* Zn$_{3}$Hg$_{2}$Se$_{4}$Te (010) surface (space group R3m), 4.2 Å film: HSE06 electron affinity (EA) 3.58 eV